DFT results

When tetragonal YRh3P in I4mm is calculated with PET-OMAD-S (machine-learned potential), the E_f is -0.95 eV per atom.
We ran DFT-PBEsol on tetragonal NdZnAsO in P4/nmm and found that its E_f is -1.80 eV per atom.